* NbRh (Pmma), [010]–[100] shear strain: +4.5%: AM05 density of electronic states g(E) within roughly 0.2 eV on either side of the Fermi level 1.014 states/eV per atom, Fermi velocity averaged over the Fermi surface 3.933 10⁵ m/s
* LiAgB$_2$C$_2$ (P$\bar{3}$m1): vdW-DF-cx density of electronic states g(E) within roughly 0.2 eV on either side of the Fermi level 0.044 states/eV per atom
* VNb$_2$CN$_2$ (P3m1), using the TiNb$_2$CN$_2$ cell parameters: AM05 density of electronic states g(E) within roughly 0.2 eV on either side of the Fermi level 0.578 states/eV per atom
* Co$_6$Pd (C2/m), ε$_{biax}$ = +1.2% in the (001) plane: DFT-PBEsol density of electronic states g(E) within roughly 0.2 eV on either side of the Fermi level 1.063 states/eV per atom, spin polarisation near the Fermi level -73.74 %, largest on-site spin moment 1.712 Bohr magnetons, energy difference ΔE with respect to the unstrained lattice 3.152 meV/atom, mean in-plane normal stress in the tension-positive convention 3.787 GPa
* WGeSi (I4mm): DFT-r2SCAN density of electronic states g(E) within roughly 0.2 eV on either side of the Fermi level 0.102 states/eV per atom
* LaGaGe (I4$_1$md): vdW-DF-cx density of electronic states g(E) within roughly 0.2 eV on either side of the Fermi level 0.349 states/eV per atom
* PdPt$_2$NiSi$_4$ (Pm): DFT-r2SCAN density of electronic states g(E) within roughly 0.2 eV on either side of the Fermi level 0.259 states/eV per atom
* NbVNi$_6$ (C2/m), +2% strain along the [001] axis, no transverse cell relaxation: DFT-PBEsol density of electronic states g(E) within roughly 0.2 eV on either side of the Fermi level 0.544 states/eV per atom, energy difference ΔE with respect to the unstrained lattice 4.324 meV/atom, σ (uniaxial, tension positive) 6.105 GPa
* Ta$_2$Mo$_3$Co$_3$ (Amm2), pressure: 5 GPa: DFT-PBE density of electronic states g(E) within roughly 0.2 eV on either side of the Fermi level 1.238 states/eV per atom
* HFeS$_2$ (Cmcm), pressure: 12 GPa: DFT (LDA) (remark: doubtful) density of electronic states g(E) within roughly 0.2 eV on either side of the Fermi level 0.677 states/eV per atom
* Ru7Co (P4/mmm), +1.6% uniaxial strain along [001]: DFT (LDA) density of electronic states g(E) within roughly 0.2 eV on either side of the Fermi level 1.123 states/eV per atom
* ZrNbMn (Imma), uniaxial strain ∥ [001]: +0.8%: PW91 density of electronic states g(E) within roughly 0.2 eV on either side of the Fermi level 0.875 states/eV per atom, spin polarisation near the Fermi level 12.26 %, largest on-site spin moment 0.495 Bohr magnetons
* Ga$_2$Al$_2$N$_3$Sb (Pm): DFT-r2SCAN density of electronic states g(E) within roughly 0.2 eV on either side of the Fermi level 0.089 states/eV per atom
* FePtPdNi (Pmmm): PW91 density of electronic states g(E) within roughly 0.2 eV on either side of the Fermi level 0.854 states/eV per atom, Fermi velocity averaged over the Fermi surface 3.121 10⁵ m/s, spin polarisation near the Fermi level -55.16 %, largest on-site spin moment 3.123 Bohr magnetons
* Ir4GeSi (R-3m): DFT-PBE density of electronic states g(E) within roughly 0.2 eV on either side of the Fermi level 0.867 states/eV per atom
* Sr$_2$TiNbO$_6$ (P4/mmm), uniaxial strain ∥ [001]: -2.4%: DFT-PBEsol density of electronic states g(E) within roughly 0.2 eV on either side of the Fermi level 0.189 states/eV per atom, energy difference ΔE with respect to the unstrained lattice 8.002 meV/atom, σ (uniaxial, tension positive) -8.750 GPa
* IrNiSi (F$\bar{4}$3m): DFT-r2SCAN density of electronic states g(E) within roughly 0.2 eV on either side of the Fermi level 0.818 states/eV per atom, Fermi velocity averaged over the Fermi surface 3.617 10⁵ m/s
* Zr$_2$Ni (I4/mcm): DFT-PBE density of electronic states g(E) within roughly 0.2 eV on either side of the Fermi level 1.026 states/eV per atom
* LuS (F-43m): DFT-PBEsol density of electronic states g(E) within roughly 0.2 eV on either side of the Fermi level 0.475 states/eV per atom, Fermi velocity averaged over the Fermi surface 6.146 10⁵ m/s, energy relative to the rock-salt phase 481.5 meV/atom
* TaNb$_2$VN$_4$ (R3m): LAK density of electronic states g(E) within roughly 0.2 eV on either side of the Fermi level 0.579 states/eV per atom
* WTiSSe$_3$ (P3m1): DFT-PBEsol density of electronic states g(E) within roughly 0.2 eV on either side of the Fermi level 0.218 states/eV per atom
* Co$_3$Ni$_4$Cu (P2/m): revTPSS density of electronic states g(E) within roughly 0.2 eV on either side of the Fermi level 1.176 states/eV per atom, spin polarisation near the Fermi level -72.76 %, largest on-site spin moment 1.773 Bohr magnetons
* BaZnCd$_2$O$_4$ (P4/mmm): revPBE density of electronic states g(E) within roughly 0.2 eV on either side of the Fermi level 0.101 states/eV per atom
* NbMoSe$_3$Te (P3m1), ε$_{biax}$ = -0.8% in the (0001) plane: DFT-r2SCAN density of electronic states g(E) within roughly 0.2 eV on either side of the Fermi level 0.664 states/eV per atom